First-principles data

MoO₂Cl₂ + PH₃ → MoO₂(PH₂)Cl + HCl (gas-phase protonolysis) / PW6B95-D3(BJ)//ωB97X-D3(BJ) (remark: the same calculation in ωB97M-V missed its lab check on activation energies) / activation enthalpy ΔH‡ at 298 K for the singlet pathway from isolated reactants 116.3 kJ/mol
SiH₃N(CH₃)₂(g) + CH₃SH(g) → SiH₂(N(CH₃)₂)(SCH₃)(g) + H₂(g) / r²SCAN-D4//ωB97X-D3(BJ) (remark: the same calculation in ωB97M-V missed its lab check on activation energies) / activation enthalpy ΔH‡ at 298 K for the singlet pathway from isolated reactants 129.8 kJ/mol
gas-phase reaction HfCl4 + Si(OH)3(Si(OH)3) → Hf(Si(OH)3)Cl3 + SiCl(OH)3, second reactant: a molecular model of an oxygen vacancy, which is an Si-Si bond; surface modeled: silica / ωB97M-V//ωB97X-D3(BJ) (remark: not checked against measurements; the saddle lies below the separated products; another of the model's groups binds in the highest saddle, which may lie too low; a lower saddle may exist) / activation enthalpy ΔH‡ at 298 K for the singlet pathway from isolated reactants 44.3 kJ/mol
the gas-phase protolysis CrO2Cl2 + CH3CH(CH3)OH → CrO2(CH3CH(CH3)O)Cl + HCl / PBE0-D3(BJ)//ωB97X-D3(BJ) (remark: the same calculation in ωB97M-V missed its lab check on activation energies) / activation enthalpy ΔH‡ at 298 K for the singlet pathway from isolated reactants 41.8 kJ/mol
TiF₄ + CH₃CH₂OH → Ti(CH₃CH₂O)F₃ + HF (gas-phase protonolysis) / ωB97M-V//ωB97X-D3(BJ) (remark: this method missed its lab check on activation energies; the saddle lies below the separated products) / activation enthalpy ΔH‡ at 298 K for the singlet pathway from isolated reactants 14.8 kJ/mol
gas-phase oxidative addition Ru(acac)2(CO) + CH3CH2I → Ru(C2H5)(acac)2I(CO), acac: acetylacetonate / PBE0-D3(BJ)//ωB97X-D3(BJ) (remark: the same calculation in ωB97M-V missed its lab check on activation energies; part of the path wasn't followed, so the barrier may be higher; backside and radical paths weren't searched) / activation enthalpy ΔH‡ at 298 K for the singlet pathway from isolated reactants 88.5 kJ/mol
SiCl(CH₃)₂(NH₂) + NH₃ → SiCl(CH₃)(NH₂)₂ + CH₄ (gas-phase protonolysis) / CCSD(T)//ωB97X-D3(BJ) (remark: the same calculation in ωB97M-V missed its lab check on activation energies) / activation enthalpy ΔH‡ at 298 K for the singlet pathway from isolated reactants 177.3 kJ/mol
gas-phase reaction Mo(MeCp)(CO)2(NO) + Si(NH2)4 → Mo(NHSi(NH2)3)(CO)2(NO) + MeCpH, second reactant: a molecular model of an amino group; surface modeled: silicon nitride; MeCpH: 1-methylcyclopentadiene / ωB97M-V//ωB97X-D3(BJ) (ωB97X-V for some structures) (remark: not checked against measurements; the saddle lies below the separated products; another of the model's groups binds in the highest saddle, which may lie too low) / activation enthalpy ΔH‡ at 298 K for the singlet pathway from isolated reactants 105.5 kJ/mol
the gas-phase ligand exchange WO(C2H5)F3 + Zn(C2H5)2 → WO(C2H5)2F2 + Zn(C2H5)F / PBE0-D3(BJ)//ωB97X-D3(BJ) (remark: not checked against measurements; the saddle lies below the separated products) / activation enthalpy ΔH‡ at 298 K for the singlet pathway from isolated reactants -0.8 kJ/mol
oxidative addition reaction Pt(CH₃)₂(CO) + SiH₂Cl₂ → Pt(SiH₂Cl)(CH₃)₂Cl(CO) in the gas phase / r²SCAN-D4//ωB97X-D3(BJ) (remark: the same calculation in ωB97M-V missed its lab check on activation energies) / activation enthalpy ΔH‡ at 298 K for the singlet pathway from isolated reactants -25.9 kJ/mol
Al(CH₃)₂Cl + PH₃ → Al(CH₃)(PH₂)Cl + CH₄ (gas-phase protonolysis) / CCSD(T)//ωB97X-D3(BJ) (remark: the same calculation in ωB97M-V missed its lab check on activation energies) / activation enthalpy ΔH‡ at 298 K for the singlet pathway from isolated reactants 102.7 kJ/mol
the gas-phase ligand exchange Co(CH2CHCH2)(CO)3 + SiH(CH3)3 → CoH(CO)3 + Si(CH2CHCH2)(CH3)3 / ωB97M-V//ωB97X-D3(BJ) (remark: not checked against measurements) / activation enthalpy ΔH‡ at 298 K for the singlet pathway from isolated reactants 126.4 kJ/mol
gas-phase abstraction Cu(hfac)(vtms) + CH3 → Cu(Si(CH2)(CH3)2(CHCH2))(hfac) + CH4, hfac: hexafluoroacetylacetonate, vtms: vinyltrimethylsilane, SiC5H12 / PBE0-D3(BJ)//ωB97X-D3(BJ) (remark: the same calculation in ωB97M-V missed its lab check on activation energies) / ΔH‡(298 K) relative to separated reactants on the doublet surface 29.5 kJ/mol
SiHCl₂F + HF → SiCl₂F₂ + H₂ (gas-phase protonolysis) / PBE0-D3(BJ)//ωB97X-D3(BJ) (remark: the same calculation in ωB97M-V missed its lab check on activation energies) / activation enthalpy ΔH‡ at 298 K for the singlet pathway from isolated reactants 124.1 kJ/mol
W(NH₂)Cl₄ + NH₃ → W(NH₂)₂Cl₃ + HCl (gas-phase protonolysis) / r²SCAN-D4//ωB97X-D3(BJ) (remark: the same calculation in ωB97M-V missed its lab check on activation energies; strong spin-orbit coupling is left out) / ΔH‡(298 K) relative to separated reactants on the doublet surface 20.6 kJ/mol
HfF₄ + SiCl(CH₃)₃ → HfClF₃ + SiF(CH₃)₃ (gas-phase ligand exchange) / PW6B95-D3(BJ)//ωB97X-D3(BJ) (remark: not checked against measurements) / activation enthalpy ΔH‡ at 298 K for the singlet pathway from isolated reactants 29.0 kJ/mol
gas-phase oxidative addition Ir(EtCp)(CO) + SiH2Cl2 → Ir(SiH2Cl)(EtCp)Cl(CO) / ωB97M-V//ωB97X-D3(BJ) (remark: this method missed its lab check on activation energies; a lower saddle may exist; strong spin-orbit coupling is left out) / 298 K activation enthalpy for the triplet channel measured from the separated-reactant asymptote 13.3 kJ/mol
gas-phase reaction CH3CH2N(CH3)CH3 → HN(CH3)2 + C2H4 / CCSD(T)//PBE0-D3(BJ) (remark: the same calculation in ωB97M-V missed its lab check on main-group barriers) / ΔH‡(298 K), single step 268.4 kJ/mol